DFT results

With r²SCAN, we obtain for fluorite-type SiO2 (Fm-3m) an energy relative to the P6222 phase of 1335 meV/atom.